| Crystal | Space group | Case | Theory | Remark | Defect formation enthalpy ΔHf [eV] |
|---|---|---|---|---|---|
| Fe3GeTe2 | P63/mmc | neutral Te vacancy, 36-atom cell, from the pure elements | SevenNet-l3i5 (machine-learned potential) | doubtful: it includes the strain energy of another functional's geometry | 1.79 |
| monoclinic Al₈PAs₅Sb₂ | Cm | neutral missing Sb atom (site 1 of 2), supercell size: 48 atoms, reference: pure elements | r²SCAN+D3(BJ) | doubtful: it includes the strain energy of another functional's geometry | 3.11 |
| La9ScSn2 | P4/mmm | neutral Sn vacancy, 24-atom cell, from the pure elements | r²SCAN+SOC | doubtful: it includes the strain energy of another functional's geometry | 3.80 |
| tetragonal Nb₂PtSi₂ | P4/mbm | neutral missing Nb atom, supercell size: 30 atoms, reference: pure elements | rev-vdW-DF2 | doubtful: it includes the strain energy of another functional's geometry | 1.33 |
| tetragonal BeZnSe₂ | P-4m2 | neutral Be self-interstitial, supercell size: 32 atoms, reference: pure elements | DFT-r2SCAN | - | 3.71 |
| cubic LiZrRhSn | F-43m | neutral missing Sn atom, supercell size: 32 atoms, reference: pure elements | DFT-HSE06 | doubtful: it includes the strain energy of another functional's geometry | 5.33 |
| rhombohedral SrCa₂Zn₂Si₂ | R-3m | neutral missing Zn atom, supercell size: 28 atoms, reference: pure elements | DFT-PBEsol | - | 1.46 |
| hexagonal Ca₆FeN₅ | P6₃/mcm | neutral Fe-on-Ca antisite defect, supercell size: 24 atoms, reference: pure elements | PET-OMat-S (machine-learned potential) | - | 2.00 |
| monoclinic Ba₅Sr₂Ca₅ | C2/m | neutral missing Sr atom, supercell size: 36 atoms, reference: pure elements | DFT-HSE06 | doubtful: it includes the strain energy of another functional's geometry | 0.84 |
| Fe2ZnGa | P4/mmm | neutral Zn vacancy, 32-atom cell, from the pure elements | DFT-PBEsol | - | 1.29 |
| Ti2Sn | I4/mmm | neutral O interstitial, 27-atom cell, Sn-rich | DFT-PBEsol | - | -4.59 |
| Sr3AlO4H | I4/mcm | neutral O vacancy, 36-atom cell, from the pure elements | MACE-MPA-0+D3(BJ) (machine-learned potential) | - | 6.77 |